LDA on r²SCAN+rVV10 geometries predicts that a vacuum-separated Hf0.5Zr0.5O2 (001) slab containing 6 cation layers and constructed from the monoclinic structure (space group P21/c) (Hf and Zr planes in alternation, 2×1 cell, bare slab, 2 Lu substituted for Hf and 1 O vacancy per 53 Å² cell, dopants in the next-to-surface cation layer of the pre-doping lower-vacuum-level face) (remark: not checked against measurements) has a solution energy (taking up bixbyite Lu2O3 and giving off monoclinic HfO2) of 0.394 eV per Lu and a change on doping in the vacuum-level step (face with the higher vacuum level before doping minus face with the lower vacuum level before doping) of -0.57 eV.